Simulation summary

cubic gallium antimonide (GaSb) (F-43m), 1/6[11-2](111) slip, glide-set plane, 2% in-plane biaxial compression
functional: r2SCAN meta-GGA
magnitude of the slip vector: 2.454 Å

cubic metallic lead (Pb) (Fm-3m), 1/2[110](001) slip
functional: r2SCAN meta-GGA
magnitude of the slip vector: 3.532 Å

orthorhombic platinum monogermanide (PtGe) (Pnma), slip along [100] on the (010) plane, 1.86 Å gap between the atomic planes sheared past each other, unit cell with b < a < c
functional: r2SCAN meta-GGA
magnitude of the slip vector: 5.773 Å

cubic platinum (Pt) (Fm-3m), 1/2[110](001) slip
functional: r2SCAN meta-GGA
magnitude of the slip vector: 2.787 Å

cubic titanium monocarbide (TiC) (Fm-3m), 1/2[1-10](110) slip, 3% tensile strain normal to the plane, including the work done against the constant normal stress
functional: r2SCAN meta-GGA
magnitude of the slip vector: 3.060 Å

cubic aluminum (Al) (Fm-3m), 1/2[110](001) slip
functional: r2SCAN meta-GGA
magnitude of the slip vector: 2.825 Å

Be (P63/mmc), slip by 1/3[1-100] on (0001)
functional: r2SCAN meta-GGA
magnitude of the slip vector: 1.306 Å

orthorhombic titanium disilicide (TiSi2) (Fddd), slip along [010] on the (001) plane, 2.13 Å gap between the atomic planes sheared past each other, unit cell with b < a < c
functional: r2SCAN meta-GGA
magnitude of the slip vector: 4.778 Å

GaP (F-43m), slip by 1/2[1-10] on (111), in the shuffle set, with 2×10²⁰ free holes per cm³
functional: r2SCAN meta-GGA
magnitude of the slip vector: 3.855 Å

ZnTe (F-43m), slip by 1/6[11-2] on (111), in the glide set, with 10×10²⁰ free electrons per cm³
functional: r2SCAN meta-GGA
magnitude of the slip vector: 2.496 Å

SiC (F-43m), slip by 1/6[11-2] on (111), in the glide set, with 2×10²⁰ free electrons per cm³
functional: r2SCAN meta-GGA
magnitude of the slip vector: 1.778 Å

cubic hafnium mononitride (HfN) (Fm-3m), 1/2[1-10](110) slip
functional: r2SCAN meta-GGA
magnitude of the slip vector: 3.200 Å

tetragonal niobium phosphide (NbP) (I41md), slip along [010] on the (001) plane, cut between adjacent atomic planes with a spacing of 1.91 Å
functional: r2SCAN meta-GGA
magnitude of the slip vector: 3.340 Å

Nb (Im-3m), slip by 1/2[1-11] on (110)
functional: r2SCAN meta-GGA
magnitude of the slip vector: 2.861 Å

hexagonal zinc(II) oxide (ZnO) (P63mc), 1/3[1-100](0001) slip, glide-set plane, stretched 3% along the slip-plane normal, with the work term of that constant normal stress included in the energy
functional: r2SCAN meta-GGA
magnitude of the slip vector: 1.868 Å

orthorhombic Ag3Sn (Pmmn), slip along [010] on the (001) plane, slip between neighbouring atomic layers 1.70 Å apart, cell setting with b < c < a
functional: r2SCAN meta-GGA
magnitude of the slip vector: 4.806 Å

NbC (Fm-3m), slip by 1/6[-1-12] on (111)
functional: r2SCAN meta-GGA
magnitude of the slip vector: 1.830 Å

cubic elemental silver (Ag) (Fm-3m), 1/6[11-2](111) slip, 3% out-of-plane compression, with work against the resulting constant stress counted in the energy
functional: r2SCAN meta-GGA
magnitude of the slip vector: 1.676 Å

rhombohedral gallium(III) oxide (Ga2O3) (R-3c), 1/3[2-1-10](01-12) slip, cut between adjacent atomic planes with a spacing of 1.43 Å
functional: r2SCAN meta-GGA
magnitude of the slip vector: 4.986 Å

cubic Pt3Ti (Pm-3m), 1/2[1-10](111) slip, cut between adjacent atomic planes with a spacing of 2.26 Å
functional: r2SCAN meta-GGA
magnitude of the slip vector: 2.773 Å

cubic silicon (Si) (Fd-3m), 1/2[1-10](111) slip, shuffle set, free-hole concentration of 10×10²⁰ cm⁻³
functional: r2SCAN meta-GGA
magnitude of the slip vector: 3.850 Å

tetragonal titanium aluminide (TiAl) (P4/mmm), 1/6[11-2](111) slip, 2% in-plane biaxial compression
functional: r2SCAN meta-GGA
magnitude of the slip vector: 1.614 Å

cubic cadmium telluride (CdTe) (F-43m), 1/2[1-10](111) slip, glide-set plane
functional: r2SCAN meta-GGA
magnitude of the slip vector: 4.637 Å

Al2O3 (R-3c), slip by 1/3[11-20] on (0001), between atomic planes 0.48 Å apart
functional: r2SCAN meta-GGA
magnitude of the slip vector: 4.759 Å